crystal, symmetry, system, functional, remark, result
Ti6Sc2N, "P-3m1, #164", -, PET-OMAD-S (machine-learned potential), -, lowest optical phonon at the zone centre (negative if imaginary) 123.0 cm⁻¹
HfMnCoRh, F-43m, +0.5% uniaxial strain along [001], PBEsol+DMFT, -, largest lasting moment of a d shell in the paramagnet 3.851 μB; largest instantaneous moment of a d shell 3.963 μB
bcc columbium, -, -1% uniaxial strain along [001], ADP (force field), -, "energy relative to the unstrained cell 0.927 meV/atom; uniaxial stress, positive in tension -1.631 GPa"
Pb3Sn2HgS6, "C2/m, #12", -, HSE, -, calculated band gap 0.71 eV
TiSn2S6, "P-31m, #162", -, HSEsol, -, calculated smallest direct gap 1.094 eV
Sn4B2TeSe, "P-6m2, #187", -, PET-MAD-S 1.6 (machine-learned potential), -, energy of formation 0.39 eV per atom
Na4HgP2, "R-3m, #166", "+1.5% uniaxial strain along [0001], other dimensions held", GGA-PBEsol, -, mean distance to the nearest neighbour 2.704 Å; shortest distance from Hg to its first shell of neighbours 2.395 Å; longest distance from Hg to its first shell of neighbours 2.395 Å
Hf5ZrZn2O2, "Amm2, #38", -, r²SCAN, -, density of states within about 0.2 eV of the Fermi level 0.543 states/eV per atom
Rh21B6Sn2, "Fm-3m, #225", -, MACE-MPA-0 (machine-learned potential), -, energy of formation -0.27 eV per atom
Cu2SiSTe2, "I4mm, #107", -, PET-OMat-S (machine-learned potential), -, energy of formation 0.02 eV per atom
Cu4Zn3, Immm, at 2.5 GPa, GGA-PBEsol, -, calculated band gap 0.00 eV
Ti3Cu7, "C2/m, #12", -, EAM (force field), -, lowest optical phonon at the zone centre (negative if imaginary) 65.10 cm⁻¹
monoclinic benzene (C6H6), -, at 2 GPa, HSE06+D3, doubtful, hole mass (harmonic mean over directions) 1.973 m_e
SrMgYTaO6, F-43m, -, GGA-PBEsol, -, energy of formation -3.01 eV per atom
FePt5, C2/m, -1% biaxial strain in the (100) plane, GGA-PBEsol, -, "density of states within about 0.2 eV of the Fermi level 1.018 states/eV per atom; spin polarisation near the Fermi level -9.15 %; largest spin moment on one atom 3.117 μB; energy relative to the unstrained cell 2.912 meV/atom; mean in-plane stress, positive in tension -3.405 GPa"
Y3Au2Ag3, P-62m, -, HSE, doubtful: it includes the strain energy of another functional's geometry, energy of formation -0.57 eV per atom